{"formula": "Ge2PbSi", "sg": "P3m1, no. 156", "case": "-1.5% [0001] uniaxial strain", "xc": "DFT-r2SCAN", "near-Fermi-level density of states (DOS, window half-width ≈ 0.2 eV) [states/eV per atom]": 0.090, "strain energy [meV/atom]": 2.164, "uniaxial normal stress (compression negative) [GPa]": -1.776}
{"formula": "Hf2ZrTi2N5", "sg": "Cm", "case": "-2.4% biaxial strain in the (010) plane", "xc": "rev-vdW-DF2", "near-Fermi-level density of states (DOS, window half-width ≈ 0.2 eV) [states/eV per atom]": 0.382}
{"formula": "Bi", "sg": "Im-3m", "xc": "r²SCAN+D3(BJ)", "near-Fermi-level density of states (DOS, window half-width ≈ 0.2 eV) [states/eV per atom]": 0.612, "average electron speed at the Fermi level [10⁵ m/s]": 14.29}
{"formula": "intermetallic WMo2", "sg": "I4/mmm, no. 139", "xc": "DFT-PBE", "near-Fermi-level density of states (DOS, window half-width ≈ 0.2 eV) [states/eV per atom]": 0.579, "intraband plasma frequency ω_p (isotropic average) [eV]": 7.871, "ab-plane unscreened plasma frequency [eV]": 7.861, "unscreened plasma frequency along c [eV]": 7.890, "direction-averaged resistivity scaling figure of merit (ρ_0λ) [10⁻¹⁶ Ω m²]": 6.935, "resistivity–mean free path product in the basal plane [10⁻¹⁶ Ω m²]": 7.079}
{"formula": "ordered NbSe0.5Te1.5", "sg": "P3m1, no. 156", "xc": "DFT (LDA)", "near-Fermi-level density of states (DOS, window half-width ≈ 0.2 eV) [states/eV per atom]": 1.054}
{"formula": "4H-Ag", "sg": "P63/mmc", "xc": "DFT-PBE", "near-Fermi-level density of states (DOS, window half-width ≈ 0.2 eV) [states/eV per atom]": 0.283, "average electron speed at the Fermi level [10⁵ m/s]": 13.41, "shear modulus (VRH average) [GPa]": 28.58, "Hill-averaged Young's modulus [GPa]": 77.75, "second-order elastic constant C11 [GPa]": 129.7, "second-order elastic constant C12 [GPa]": 79.74, "measured": "Ag (Fm-3m): shear modulus = 29 GPa (polycrystal, cast block, average over directions, torsion), Young's modulus = 83 GPa (polycrystal, annealed, commercial purity)"}
{"formula": "intermetallic LiCdSn", "sg": "P63/mmc, no. 194", "case": "same cell size and shape as LiMgSn", "xc": "DFT-PBEsol", "remark": "doubtful", "near-Fermi-level density of states (DOS, window half-width ≈ 0.2 eV) [states/eV per atom]": 0.441}
{"formula": "FeVO3 (iron vanadium oxide)", "sg": "R3c, no. 161", "case": "biaxially strained by -3% in the (0001) plane", "xc": "DFT-r2SCAN", "near-Fermi-level density of states (DOS, window half-width ≈ 0.2 eV) [states/eV per atom]": 0.807, "spin polarization near the Fermi level [%]": 24.45, "largest local magnetic moment (spin contribution) [μ_B]": 3.832, "average in-plane stress (tensile positive) [GPa]": -11.17}
{"formula": "RuCuAl2", "sg": "P4/mmm", "xc": "DFT-PBEsol", "near-Fermi-level density of states (DOS, window half-width ≈ 0.2 eV) [states/eV per atom]": 0.374, "average electron speed at the Fermi level [10⁵ m/s]": 6.362, "shear modulus (VRH average) [GPa]": 75.36, "Hill-averaged Young's modulus [GPa]": 198.1, "second-order elastic constant C11 [GPa]": 312.5, "second-order elastic constant C12 [GPa]": 75.70}
{"formula": "intermetallic Li4Au2GaPb", "sg": "R3m, no. 160", "case": "(10-10) biaxial strain, ε_∥ = -3%, ε_⊥ = 0", "xc": "DFT-PBEsol", "near-Fermi-level density of states (DOS, window half-width ≈ 0.2 eV) [states/eV per atom]": 0.268}
{"formula": "intermetallic NbRh", "sg": "Pmma, no. 51", "case": "+2% uniaxial deformation along [010], cell otherwise fixed", "xc": "SCAN", "near-Fermi-level density of states (DOS, window half-width ≈ 0.2 eV) [states/eV per atom]": 0.968, "average electron speed at the Fermi level [10⁵ m/s]": 4.005}
{"formula": "palladium", "sg": "Fm-3m, no. 225", "xc": "DFT-PBE", "near-Fermi-level density of states (DOS, window half-width ≈ 0.2 eV) [states/eV per atom]": 2.119, "average electron speed at the Fermi level [10⁵ m/s]": 2.940}